First-principles data

Formula & Space group & Functional & Result \\
\hline
La2Pt4Sn3Ge & P-4m2 & DFT (r2SCAN) & imaginary part of the dielectric constant due to interband transitions at 0.5 eV 64; imaginary part of the dielectric constant due to interband transitions at 0.75 eV 45; imaginary part of the dielectric constant due to interband transitions at 1 eV 28; imaginary part of the dielectric constant due to interband transitions at 1.25 eV 21; imaginary part of the dielectric constant due to interband transitions at 1.5 eV 17; imaginary part of the dielectric constant due to interband transitions at 2 eV 13 \\
Bi$_4$GeLa$_5$ & I4/m, tetragonal & r2SCAN+rVV10 & imaginary part of the dielectric constant due to interband transitions at 3 eV 10; imaginary part of the dielectric constant due to interband transitions at 5 eV 11 \\
Zr4Pt2O & Fd-3m & DFT (r2SCAN) & imaginary part of the dielectric constant due to interband transitions at 3 eV 15; imaginary part of the dielectric constant due to interband transitions at 5 eV 9.4 \\
ordered Zr$_{0.5}$Ti$_{2.5}$Ru$_2$ & P4/mmm, tetragonal & DFT (r2SCAN) & imaginary part of the dielectric constant due to interband transitions at 3 eV 26; imaginary part of the dielectric constant due to interband transitions at 5 eV 13 \\
AlCu$_8$Si$_2$ & Immm, orthorhombic & DFT (r2SCAN) & imaginary part of the dielectric constant due to interband transitions at 0.5 eV 69; imaginary part of the dielectric constant due to interband transitions at 0.75 eV 42; imaginary part of the dielectric constant due to interband transitions at 1 eV 42; imaginary part of the dielectric constant due to interband transitions at 1.25 eV 32; imaginary part of the dielectric constant due to interband transitions at 1.5 eV 20; imaginary part of the dielectric constant due to interband transitions at 2 eV 11 \\
PdRh$_4$Ta$_5$ & P4/mmm, tetragonal & DFT (r2SCAN) & imaginary part of the dielectric constant due to interband transitions at 0.5 eV 68; imaginary part of the dielectric constant due to interband transitions at 0.75 eV 33; imaginary part of the dielectric constant due to interband transitions at 1 eV 26; imaginary part of the dielectric constant due to interband transitions at 1.25 eV 22; imaginary part of the dielectric constant due to interband transitions at 1.5 eV 22; imaginary part of the dielectric constant due to interband transitions at 2 eV 24 \\
GaNiRh$_2$ & Fm$\bar{3}$m, cubic & DFT (r2SCAN) & imaginary part of the dielectric constant due to interband transitions at 3 eV 13; imaginary part of the dielectric constant due to interband transitions at 5 eV 6.1 \\
AgAl$_2$La$_8$ & Immm, orthorhombic & DFT (r2SCAN) & imaginary part of the dielectric constant due to interband transitions at 3 eV 8.7; imaginary part of the dielectric constant due to interband transitions at 5 eV 4.6 \\
Al$_2$Pt$_2$Sr & P4/nmm, tetragonal & DFT (r2SCAN) & imaginary part of the dielectric constant due to interband transitions at 3 eV 5.5; imaginary part of the dielectric constant due to interband transitions at 5 eV 4.7 \\
HfNi4Ga & F-43m & DFT (r2SCAN) & imaginary part of the dielectric constant due to interband transitions at 3 eV 17; imaginary part of the dielectric constant due to interband transitions at 5 eV 11 \\
Au$_2$Ge$_2$Y & I4/mmm, tetragonal & DFT (r2SCAN) & imaginary part of the dielectric constant due to interband transitions at 3 eV 15; imaginary part of the dielectric constant due to interband transitions at 5 eV 7.3 \\
Ge$_2$Rh$_3$Sr & Imma, orthorhombic & DFT (r2SCAN) & imaginary part of the dielectric constant due to interband transitions at 0.5 eV 33; imaginary part of the dielectric constant due to interband transitions at 0.75 eV 18; imaginary part of the dielectric constant due to interband transitions at 1 eV 18; imaginary part of the dielectric constant due to interband transitions at 1.25 eV 20; imaginary part of the dielectric constant due to interband transitions at 1.5 eV 23; imaginary part of the dielectric constant due to interband transitions at 2 eV 19 \\
Al$_3$Cu$_2$Hf$_2$PdZr & Amm2, orthorhombic & DFT (r2SCAN) & imaginary part of the dielectric constant due to interband transitions at 0.5 eV 38; imaginary part of the dielectric constant due to interband transitions at 0.75 eV 40; imaginary part of the dielectric constant due to interband transitions at 1 eV 34; imaginary part of the dielectric constant due to interband transitions at 1.25 eV 35; imaginary part of the dielectric constant due to interband transitions at 1.5 eV 26; imaginary part of the dielectric constant due to interband transitions at 2 eV 20 \\
Mg8PtIn5 & I-4m2 & DFT (r2SCAN) & imaginary part of the dielectric constant due to interband transitions at 0.5 eV 183; imaginary part of the dielectric constant due to interband transitions at 0.75 eV 100; imaginary part of the dielectric constant due to interband transitions at 1 eV 63; imaginary part of the dielectric constant due to interband transitions at 1.25 eV 41; imaginary part of the dielectric constant due to interband transitions at 1.5 eV 36; imaginary part of the dielectric constant due to interband transitions at 2 eV 24 \\
Al$_2$BaGeSi & P3m1, trigonal & DFT (r2SCAN) & imaginary part of the dielectric constant due to interband transitions at 3 eV 19; imaginary part of the dielectric constant due to interband transitions at 5 eV 9.3 \\
LaYInAl & P4mm & DFT (r2SCAN) & imaginary part of the dielectric constant due to interband transitions at 0.5 eV 12; imaginary part of the dielectric constant due to interband transitions at 0.75 eV 24; imaginary part of the dielectric constant due to interband transitions at 1 eV 39; imaginary part of the dielectric constant due to interband transitions at 1.25 eV 42; imaginary part of the dielectric constant due to interband transitions at 1.5 eV 37; imaginary part of the dielectric constant due to interband transitions at 2 eV 26 \\